Within r²SCAN, the (010) surface of Ca4IrGa3 [Pmm2] (ending in Ca2IrGa over Ca2Ga2) is found to have an E_vac − EF of 3.10 eV. C9H6O8Pb2 [P-1] was studied in r2SCAN+rVV10, where its average volume per atom equals 10.6 Å³ per atom.